{"compound": "a-SiO2 (4.1 OH/nm²)", "system": "reaction O-[C3H9Si]* + ZnEt2 → O-ZnEt* + [C3H9Si]Et (ZnEt2 = diethylzinc) at a full inhibitor layer of (dimethylamino)trimethylsilane (bound by SiMe3(NMe2) + H* → SiC3H9* + C2H7N; 2.8 per nm²), less one molecule per cell,, 1.45 nm² cell", "method": "optB88-vdW//r2SCAN+rVV10", "remark": "not checked against measurements; one patch of a glass that a learned potential made; the slab has a lower form", "E_TS relative to the separated reactants [eV]": 1.53, "E_TS − E_IS, with the adsorbed state as initial state (IS) [eV]": 2.43, "reaction energy from the separated reactants to the adsorbed products [eV]": -0.53, "ΔE_rxn (separated reactants → separated products) [eV]": 0.27}
{"compound": "clean tungsten (110) surface", "system": "reaction [S]* + Hf(OiPr)4 → OiPr* + [S]Hf(OiPr)3* (Hf(OiPr)4 = tetraisopropoxohafnium) at a full inhibitor layer of butanethiol (bound by BuSH → C4H9* + S* + ½ H2; 2.7 per nm²), 1.48 nm² cell", "method": "rev-vdW-DF2//r2SCAN+rVV10", "remark": "not checked against measurements; an unconfirmed saddle", "E_TS relative to the separated reactants [eV]": 0.31}
{"compound": "clean ruthenium (0001) surface", "system": "reaction HfI4 → HfI4* (between the inhibitors) at a full inhibitor layer of ethanol (bound by EtOH → C2H5O* + ½ H2; 5.7 per nm²), less one molecule per cell,, 1.57 nm² cell", "method": "optB88-vdW//r2SCAN+rVV10", "remark": "not checked against measurements; the inhibitors move aside, over an unknown barrier; the top may be a constrained point on the way into the layer", "E_TS relative to the separated reactants [eV]": -0.65}
{"compound": "amorphous Si3N4 surface with 4.3 NH2 nm⁻² and 4.3 NH nm⁻²", "system": "reaction [C5H7O2]* + HfCpCl3 → Cl* + [C5H7O2]Hf(C5H5)Cl2 (HfCpCl3 = trichloro(cyclopentadienyl)hafnium) at a full inhibitor layer of acetylacetone (enol) (bound by Hacac + NH2* → C5H7O2* + NH3; 3.4 per nm²), 1.16 nm² cell", "method": "optB88-vdW//r2SCAN+rVV10", "remark": "not checked against measurements; from a constrained structure, not a true saddle; its edge-sharing tetrahedra may be unusually reactive; one patch of a glass that a learned potential made; the slab has a lower form", "E_TS relative to the separated reactants [eV]": 3.16, "E_TS − E_IS, with the adsorbed state as initial state (IS) [eV]": 4.39}
{"compound": "a-HfO2 (6.7 OH/nm²)", "system": "reaction [C4H9S]* + Hf(MeCp)2Me(OMe) → Me* + [C4H9S]Hf(MeCp)2(OMe) (Hf(MeCp)2Me(OMe) = methoxo(methyl)bis(methylcyclopentadienyl)hafnium) at a full inhibitor layer of butanethiol (bound by BuSH + OH* → C4H9S* + H2O; 3.3 per nm²), 1.19 nm² cell", "method": "optB88-vdW//r2SCAN+rVV10", "remark": "not checked against measurements; one patch of a glass that a learned potential made", "E_TS relative to the separated reactants [eV]": 0.37, "E_TS − E_IS, with the adsorbed state as initial state (IS) [eV]": 1.70, "reaction energy from the separated reactants to the adsorbed products [eV]": -0.01, "ΔE_rxn (separated reactants → separated products) [eV]": 0.79}
{"compound": "a-Al2O3 (7.2 OH/nm²)", "system": "reaction O-[C6H15Si]* + MoCl5 → O-MoCl4* + [C6H15Si]Cl at a full inhibitor layer of butyl(dimethylamino)dimethylsilane (bound by SiMe2(nBu)(NMe2) + H* → SiC6H15* + C2H7N; 2.7 per nm²), 1.11 nm² cell", "method": "rev-vdW-DF2//r2SCAN+rVV10", "remark": "not checked against measurements; an unconfirmed saddle; one patch of a glass that a learned potential made; the slab has a lower form", "E_TS relative to the separated reactants [eV]": 1.22, "E_TS − E_IS, with the adsorbed state as initial state (IS) [eV]": 1.79}